Calculated properties

1. HfSiO4 (I41/amd), N_O defect, net magnetization 2 μB (q = +3), 1 μB (q = +2), metastable geometry for q = +2: HSE06 + one-dimensional multiphonon theory (remark: one charge is never the lowest (negative U); the same atoms are lower as another defect; the spin is unsure; the repulsion is overstated; such values missed their lab check badly, and real capture can be far faster) hole capture cross-section σp at room temperature via direct multiphonon emission, defect charge q = +2 before capture 2.6e-21 cm², hole capture cross-section σp at 150 K via direct multiphonon emission, defect charge q = +2 before capture 2.8e-23 cm², hole capture cross-section σp at 450 K via direct multiphonon emission, defect charge q = +2 before capture 2.1e-20 cm², hole trapping coefficient at room temperature via direct multiphonon emission, trap charge state +2 prior to capture 1.6e-14 cm³/s, apparent activation energy Eσ for hole capture at charge +2, from the cross-section near 300 K 0.14 eV
2. In_Hf near the a-HfO2/a-In2O3 interface, interface 1, depth 1.3 Å into a-HfO2, 6 oxygen neighbors: HSE06 (remark: one site in one model; involves a charge at which the stack's own anions bond to each other; not converged with the cell's size; this method missed its lab check) effective correlation energy U_eff at charge state 0 -0.94 eV
3. gaseous GaMe(NHtBu), name: (tert-butylamido)(methyl)gallium: binary-encounter-Bethe (BEB) theory on G0W0 levels//ωB97X-D3(BJ) (remark: not checked against measurements) electron-impact ionization rate constant (Maxwellian EEDF, Te = 2 eV) 8.5e-16 m³/s, electron-impact ionization rate constant (Maxwellian EEDF, Te = 3 eV) 5.5e-15 m³/s, electron-impact ionization rate constant (Maxwellian EEDF, Te = 5 eV) 3.1e-14 m³/s, electron-impact ionization rate constant (Maxwellian EEDF, Te = 10 eV) 1.5e-13 m³/s
4. Pd2Si (P-62m), Zr_Pd defect, lowest-energy inequivalent site, rich limits bounded by the elemental phases or spontaneous vacancy formation, competing compounds not considered: optB86b-vdW on r2SCAN geometries (remark: not checked against measurements; the whole cell distorts, so it may depend on the cell's size) defect formation energy of dissolved Zr, Pd-rich chemical potentials, bulk Zr reference -0.32 eV, defect formation energy of dissolved Zr, Si-rich chemical potentials, bulk Zr reference -1.33 eV